Calculated properties

With HSE06, we obtain for Fe on Al's site in wurtzite AlN (space group P63mc) (charge +1, spin 2, about C3v symmetry, nucleus: N with 1 Fe at 1.89 Å and 3 Al at 1.95 Å, 1.89 Å from the atom with the most spin) an isotropic ¹⁴N hyperfine coupling a of 0.37 MHz, an axial ¹⁴N hyperfine coupling b (A∥ = a + 2b) of -3.72 MHz, a quadrupole coupling eQVzz/h of ¹⁴N of 4.07 MHz, a field-gradient asymmetry η of 0.00, a net spin on the atom (in its Voronoi cell) of -0.190 electrons and a net s spin on the atom (in its PAW sphere) of -0.003 electrons.